* AlBiO3 (R3m, No. 160), -2% biaxial strain in the (0001) plane: PET-MAD-S 1.6 (machine-learned potential) energy relative to the unstrained cell 11.20 meV/atom, mean in-plane stress, positive in tension -8.425 GPa